Computed values

1. tetragonal Mg2MnAu9 [P4/mmm], neutral antisite magnesium on the gold sublattice (site 1 of 4), 24-site supercell, all Δμ = 0 relative to the elemental phases: r2SCAN+rVV10 (remark: doubtful: it includes the strain energy of another functional's geometry) E_form -0.62 eV
2. Cr3CN [Cmcm], (110) surface, 7.9 Å film: r²SCAN specific surface energy 2.72 J m-2
3. cubic trinickel silicide (Ni3Si) [Pm-3m], substitutional titanium impurity at the nickel site, substitution level 1/24: r2SCAN+rVV10 DOS near EF (about ±0.4 eV) 0.567 states/eV per atom
4. tetragonal BeZnS2 [P-4m2], substitutional tellurium impurity at the sulfur site, substitution level 1/16: AM05 (remark: doubtful: it includes the strain energy of another functional's geometry) substitution energy E_sub 1.57 eV
5. GdPdSb2 [P4/nmm]: r²SCAN DOS near EF (about ±0.2 eV) 0.602 states/eV per atom, DOS spin polarization near EF -5.21 %, largest on-site spin moment 6.814 μ_B
6. monoclinic MgHf4S8 [C2/m], substitutional phosphorus impurity at the sulfur site (site 2 of 3), substitution level 1/16: HSE06 DOS near EF (about ±0.4 eV) 0.274 states/eV per atom
7. paramontroseite vanadium(IV) oxide, substitutional ruthenium impurity at the vanadium site, 25% Ru-doped: r²SCAN a 9.477 Å, cell length b 2.840 Å, length of lattice vector c 4.824 Å, mean distance between the dopant and its 6 nearest neighbours 2.003 Å, volume change per atom 2.545 %
8. orthorhombic Sr2Cu3InSn4 [C222], substitutional yttrium impurity at the strontium site, substitution level 1/6: MACE-MPA-0 (machine-learned potential) substitution energy E_sub 0.40 eV
9. Au3Cu2In [Cmmm], (010) surface, 6.5 Å film: r2SCAN+SOC (remark: doubtful: it includes the strain energy of another functional's geometry) specific surface energy 0.79 J m-2
10. orthorhombic Zr2ZnN (100) surface [Cmcm], film thickness 6.5 Å: PBEsol (remark: doubtful: the cells may differ in a second way, such as a distortion that only some of them made, so their differences needn't come from the stated change) work function Φ 3.46 eV
11. rhombohedral Cr2Hf2WC5 [R-3m], substitutional molybdenum impurity at the tungsten site, substitution level 1/4: r2SCAN+rVV10 (remark: doubtful: it includes the strain energy of another functional's geometry) substitution energy E_sub -0.10 eV
12. monoclinic BaCuCoF6 [C2]: HISS magnetic moment per atom 0.44 μ_B/atom
13. tetragonal Ir2PtNiAl4 [P4mm]: HSE06 (remark: doubtful: it includes the strain energy of another functional's geometry) formation energy from the elements -1.03 eV per atom
14. In3GaAl2N6 [C2]: PET-OMat-S+D3(BJ) (machine-learned potential) elastic-constant Debye temperature TD 519.0 K
15. tetragonal LaRhAsF (101) surface [P4/nmm], film thickness 7.3 Å: r²SCAN CBM depth below vacuum 2.80 eV
16. tetragonal Ba3Rh4Sn4 [I-42m], substitutional aluminum impurity at the tin site, substitution level 1/12: HSE06 (remark: doubtful: it includes the strain energy of another functional's geometry) substitution energy E_sub 0.29 eV